Computed values

wurtzite GaN [P63mc], Sr on Ga's site, charge -1, no free-carrier scattering, averaged over directions by PBEsol (partly with r2SCAN force constants) + T-matrix and Boltzmann transport (remark: the same calculation in r2SCAN missed its lab check on dopants that give free carriers; the defect's scattering is probably a little low; from a small supercell, whose images affect the defect strongly) => k<sub>L</sub> (300 K, defect conc. 1e17 cm⁻³) 224 W/mK, 300 K lattice thermal conductivity at a defect density of 1E18 cm-3 217 W/mK, lattice thermal conductivity at 300 K for a defect concentration of 1 × 10¹⁹ cm⁻³ 180 W/mK, k<sub>ph</sub> (300 K, defect conc. 1e20 cm⁻³) 95.6 W/mK, lattice thermal conductivity κ<sub>L</sub> (300 K, 1e21 defects/cm³) 30.8 W/mK
the reaction SiH4* → SiH3* + H* on Ru(0001) precovered with 11.8 Si per nm², 1.02 nm² cell by optB88-vdW//rev-vdW-DF2 (remark: the same calculation in rev-vdW-DF2 missed its lab check on clean surfaces' barriers; the surface itself rearranges; the layer rearranges into a lower form than its reference; the layer has a lower arrangement that the search missed) => reverse barrier referenced to the products adsorbed separately 1.70 eV